At the DFT-r2SCAN level, Ag<sub>3</sub>Al<sub>4</sub> (C2/m) shows a formation enthalpy of -0.01 eV/atom.
According to DFT-r2SCAN, Ba<sub>4</sub>SnGe (C2/c) has a total spin magnetic moment with spin-orbit coupling of 0.72 μB per formula unit.